{"formula": "In2PAs", "sg": "P-6m2", "case": "(11-20) surface, 3.9 Å film", "xc": "DFT (r2SCAN)", "average nearest-neighbour interatomic distance [Å]": 2.697, "slab thickness d between the centres of the outermost atoms [Å]": 2.826, "closest atom–atom distance [Å]": 2.670}
{"formula": "Mn1 Pd1 Te4", "case": "slab cut parallel to the (010) plane, ~8 Å slab cut parallel to {11-20} of the hexagonal parent structure, with Fe occupying the outermost Mn sites", "xc": "DFT-PBEsol", "average nearest-neighbour interatomic distance [Å]": 2.560, "separation of the outermost nuclei along the surface normal [Å]": 5.986, "separation between a replacement atom and the closest atom in the rest of the thin film [Å]": 2.434}
{"formula": "SrIrNiZn", "sg": "R3m", "case": "(11-20) surface, 6.3 Å film", "xc": "DFT (r2SCAN)", "average nearest-neighbour interatomic distance [Å]": 2.538, "slab thickness d between the centres of the outermost atoms [Å]": 4.430, "closest atom–atom distance [Å]": 2.336}
{"formula": "Co1 Ge2 Hf3", "sg": "#62", "case": "(001) face, 10.3 Å thick film", "xc": "DFT (r2SCAN)", "average nearest-neighbour interatomic distance [Å]": 2.513, "slab thickness d between the centres of the outermost atoms [Å]": 9.137, "closest atom–atom distance [Å]": 2.334}
{"formula": "IrAsTe", "sg": "Pca21", "case": "(010) surface, 12.3 Å film", "xc": "hybrid DFT (HSE06)", "average nearest-neighbour interatomic distance [Å]": 2.489, "slab thickness d between the centres of the outermost atoms [Å]": 10.78, "closest atom–atom distance [Å]": 2.375}
{"formula": "Ho2 O3", "sg": "#164", "case": "(0001) face, 11.5 Å thick film", "xc": "DFT-PBEsol", "remark": "not the ground state", "average nearest-neighbour interatomic distance [Å]": 2.255, "slab thickness d between the centres of the outermost atoms [Å]": 9.906, "closest atom–atom distance [Å]": 2.182}
{"formula": "PdV2S2Se4", "sg": "C2/m", "case": "sheet, 2 layers", "xc": "r2SCAN+rVV10", "average nearest-neighbour interatomic distance [Å]": 2.404, "separation of the outermost nuclei along the surface normal [Å]": 9.345, "average layer spacing d_avg [Å]": 5.969}
{"formula": "Pb6 Se5", "sg": "#12", "case": "(010) face, 19.0 Å thick film", "xc": "DFT (r2SCAN)", "average nearest-neighbour interatomic distance [Å]": 2.941, "slab thickness d between the centres of the outermost atoms [Å]": 17.23, "closest atom–atom distance [Å]": 2.870}